{"compound": "velikite (Cu2HgSnS4)", "system": "at a pressure of 2 GPa", "method": "PBEsol", "optical reflectivity at a wavelength of 589 nm [%]": 27.97, "RI at 589 nm": 2.889, "optical constant k at λ = 589 nm": 0.959, "RI at 193 nm": 2.047, "optical constant k at λ = 193 nm": 1.844}
{"compound": "MgCd2SnSe4", "space_group": "Imm2", "method": "rev-vdW-DF2", "optical reflectivity at a wavelength of 589 nm [%]": 38.63, "RI at 589 nm": 3.662, "optical constant k at λ = 589 nm": 1.461, "RI at 193 nm": 1.198, "optical constant k at λ = 193 nm": 1.784}
{"compound": "AuAg2Te2", "space_group": "C2/m", "system": "under biaxial strain of +2.4% in the (010) plane", "method": "mBEEF", "optical reflectivity at a wavelength of 589 nm [%]": 49.23, "RI at 589 nm": 3.015, "optical constant k at λ = 589 nm": 2.763, "RI at 193 nm": 1.276, "optical constant k at λ = 193 nm": 1.722}
{"compound": "CdPbAs2", "space_group": "Ama2", "method": "r2SCAN", "optical reflectivity at a wavelength of 589 nm [%]": 34.06, "RI at 589 nm": 2.944, "optical constant k at λ = 589 nm": 1.518, "RI at 193 nm": 1.184, "optical constant k at λ = 193 nm": 2.137}
{"compound": "Pd3Au3In2", "space_group": "Pmmm", "system": "uniaxial strain ∥ [001]: -1.5%, transverse dimensions constant", "method": "TASK", "optical reflectivity at a wavelength of 589 nm [%]": 61.27, "RI at 589 nm": 2.443, "optical constant k at λ = 589 nm": 3.657, "RI at 193 nm": 1.454, "optical constant k at λ = 193 nm": 1.724}
{"compound": "In3Ga4AlSb8", "space_group": "Pm", "method": "r2SCAN", "optical reflectivity at a wavelength of 589 nm [%]": 40.90, "RI at 589 nm": 4.380, "optical constant k at λ = 193 nm": 2.192}
{"compound": "Sb2Te3", "space_group": "R-3c", "method": "PBEsol", "optical reflectivity at a wavelength of 589 nm [%]": 68.95, "RI at 589 nm": 3.599, "optical constant k at λ = 589 nm": 5.022, "RI at 193 nm": 1.011, "optical constant k at λ = 193 nm": 1.690, "expt.": "Sb2Te3 (trigonal, R-3m): refractive index = 9"}
{"compound": "CsRbLa2O4", "space_group": "P-6m2", "system": "uniaxial [1-100] strain of -1%", "method": "HSE06+BSE", "optical reflectivity at a wavelength of 589 nm [%]": 11.96, "RI at 589 nm": 2.057}